First-principles data

## orthorhombic Zn₃K₂SiAs₄ (C222, no. 21)
r2SCAN+rVV10 results
formation energy: -0.4 eV atom⁻¹

## tetragonal BaTl₂Cl₄ (I4/mmm, no. 139)
r2SCAN+rVV10 results
formation energy: -2.0 eV atom⁻¹

## Rb4ScCr2F12 (I41md)
DFT-HSE06 results
formation energy: -3.2 eV atom⁻¹

## tetragonal UNTe (P4/nmm, no. 129)
DFT-r2SCAN results
formation energy: -1.4 eV atom⁻¹

## orthorhombic NiNd₂BaO₅ (Immm, no. 71)
DFT-PBE results
formation energy: -2.6 eV atom⁻¹

## tetragonal Gd₂S₃ (P-4m2, no. 115)
DFT-PBE results
formation energy: -2.1 eV atom⁻¹

## ZnNi(CN)2 (P3m1)
DFT-r2SCAN results
formation energy: 0.4 eV atom⁻¹

## tetragonal InPt₂Lu₂ (P4/mbm, no. 127)
DFT-PBE results
formation energy: -1.1 eV atom⁻¹

## RbCoO2 (Pna21)
DFT-HSE06 results
formation energy: -1.4 eV atom⁻¹

## WLi₂O₄-IV
DFT-r2SCAN results
formation energy: -2.4 eV atom⁻¹
experiment: WLi2O4 (hexagonal, R-3): formation enthalpy -1603.7 kJ/mol (298 K)

## Ra2PaSbO6 (R3)
DFT-r2SCAN results
formation energy: -2.9 eV atom⁻¹

## Lu3YO6 (P21/m)
r2SCAN+rVV10 results
formation energy: -3.8 eV atom⁻¹